formula & space group & method & onset of direct absorption at 1 per μm [eV] & calculated onset above band gap [eV] & onset of direct absorption at 10 per μm [eV] & direct absorption at 589 nm [per μm] & efficiency of an ideal solar cell 0.5 μm thick by direct absorption [%] \\
\hline
Pb$_2$MgNpO$_8$ & Cmmm & r2SCAN shifted to the HSE06 gap & 3.66 & 0.69 & 4.11 & 0.00 & 1.4 \\
Ba5H(BO3)3 & C2221 & r2SCAN shifted to the HSE06 gap & 5.20 & 0.09 & 5.57 & 0.00 & 0.0 \\
LaBiCl$_6$ & C2/m & r2SCAN shifted to the HSE06 gap+SOC & 3.58 & 0.00 & 3.71 & 0.00 & 1.0 \\
Na2CeCl6 & R-3, rhombohedral & r2SCAN+rVV10 shifted to the HSE06 gap & 3.46 & 0.16 & 3.52 & 0.00 & 1.5 \\